We ran r2SCAN on the Mn-doped Σ5 (001) twist grain boundary of fcc Cu (1.56 solute atoms/nm²) (remark: this method missed its lab check) and found that its segregation energy from its most stable site in bulk Cu (negative if bound) (most stable site) is -0.24 eV.